Computed values

Formula	System	Theory	Remark	Result
amorphous Al2O3 with 7.2 OH groups/nm²	surface Al atom (bonded to 5 O, and to O of the adsorbate; 2.0 Å below the adsorbate-free surface's top heavy atom) beside intact adsorbed HCHO, adsorption density 0.90 nm⁻²	r²SCAN ΔSCF on r²SCAN+rVV10 geometries	one small patch, and a learned potential made the glass; the surface is metastable, as it has a lower form; its calibration, in a metal, may not carry over; at best metastable, as a reacted form is lower	core-level Al 2p3/2 binding energy (from the vacuum level of the adsorbate-free surface, calibrated to one measured line) 79.93 eV
p(2×2) asymmetric-dimer reconstruction of clean Si(100)	Al atom (in CH3Al; bonded to C, and to 3 Si of the surface) of reacted AlHMe2 (split into CH4Al (on Si) and CH3 (on Si)), adsorption density 0.85 nm⁻²	PBEsol ΔSCF on r²SCAN+rVV10 geometries	its lab check passed, but had no case like this; its calibration, in a metal, may not carry over; other products may be lower	core-level Al 2p3/2 binding energy (from the vacuum level of the adsorbate-free surface, calibrated to one measured line) 78.40 eV
bare Al(111)	surface Al atom (bonded to 9 Al, and to Mo of the adsorbate; 0.1 Å below the adsorbate-free surface's top heavy atom) beside the adsorbed product of the step MoO2Cl2 → MoO2Cl* + Cl*, coverage 0.91 per nm²	RPBE ΔSCF on r²SCAN+rVV10 geometries	its lab check passed, but had no case like this; not fully relaxed in its magnetic state; the product may have lower forms	core-level Al 2p3/2 binding energy (from the Fermi level, calibrated to one measured line) 72.37 eV; core-level Al 2p3/2 binding-energy shift (relative to the substrate's own line) -0.27 eV
clean (111) surface of rhodium	Al atom (in AlCl2; bonded to 2 Cl, and to 3 Rh of the surface) of reacted AlCl3 (split into AlCl2 (on Rh) and Cl (on Rh)), adsorption density 1.01 nm⁻²	r²SCAN ΔSCF on r²SCAN+rVV10 geometries	its lab check passed, but had no case like this; its calibration, in a metal, may not carry over; other products may be lower	core-level Al 2p3/2 binding energy (from the Fermi level, calibrated to one measured line) 73.23 eV
pristine RuAl (110) facet	surface Al atom (bonded to 6 Ru and 2 Al, and to W of the adsorbate; 0.3 Å below the adsorbate-free surface's top heavy atom) beside intact adsorbed WCl5, adsorption density 1.00 nm⁻²	RPBE ΔSCF on r²SCAN+rVV10 geometries	its lab check passed, but had no case like this; its calibration, in a metal, may not carry over; at best metastable, as a reacted form is lower	core-level Al 2p3/2 binding energy (from the Fermi level, calibrated to one measured line) 71.36 eV
(NH2 + H)/AlN(10-10) (one Al-NH2 bond per top Al, one N-H bond per top N)	Al atom (in CH3AlCl; bonded to C and Cl, and to 2 N of the surface) of the adsorbed product of the step N-H* + AlMe2Cl → N-AlMeCl* + CH4, adsorption density 1.08 nm⁻²	r²SCAN ΔSCF on r²SCAN+rVV10 geometries	its lab check passed, but had no case like this; its calibration, in a metal, may not carry over; the product may have lower forms	core-level Al 2p3/2 binding energy (from the vacuum level of the adsorbate-free surface, calibrated to one measured line) 78.03 eV
amorphous SiO2 with 4.1 OH groups/nm²	Al atom (in AlCl; bonded to Cl, and to 3 O of the surface) of the adsorbed product of the step O-H* + O-AlMeCl* → (O)2AlCl* + CH4 (earlier: AlMe2Cl monomer binds at O-H and loses Me as CH4), adsorption density 0.69 nm⁻²	HSE06 ΔSCF on r²SCAN+rVV10 geometries	its lab check passed, but had no case like this; one small patch, and a learned potential made the glass; the surface is metastable, as it has a lower form; its calibration, in a metal, may not carry over; the product may have lower forms	core-level Al 2p3/2 binding energy (from the vacuum level of the adsorbate-free surface, calibrated to one measured line) 80.94 eV
pristine NiAl (110) facet	surface Al atom (bonded to 6 Ni and 4 Al, and to O of the adsorbate; 0.1 Å above the adsorbate-free surface's top heavy atom; one of 2 alike) beside intact adsorbed W(CO)6, adsorption density 1.08 nm⁻²	r²SCAN ΔSCF on r²SCAN+rVV10 geometries	its lab check passed, but had no case like this; its calibration, in a metal, may not carry over; at best metastable, as a reacted form is lower	core-level Al 2p3/2 binding energy (from the Fermi level, calibrated to one measured line) 73.00 eV